Sn_2/O-TiN(111) (full O layer on the next N sites), lowest form found, unreacted with the surface / r2SCAN+rVV10 (remark: this method missed its lab check; an idealized termination) / binding energy per atom against isolated adatoms (positive if bound): -0.38 eV / energy to detach one atom as an isolated adatom: -0.76 eV / binding energy per atom against free atoms (positive if bound): 2.60 eV
3-atom Nb cluster on the hydroxylated m-HfO2 (-111) surface, with terminal and bridging OH coverages of 2.3 and 2.3 nm⁻², lowest form found, unreacted with the surface / rev-vdW-DF2 (remark: the same calculation in r2SCAN+rVV10 missed its lab check; may include a change of the surface itself; rests on an intact structure that is metastable against reacting with the surface) / binding energy per atom against isolated adatoms (positive if bound): 1.66 eV / energy to detach one atom as an isolated adatom: 2.31 eV / energy per atom relative to the bulk metal: 2.69 eV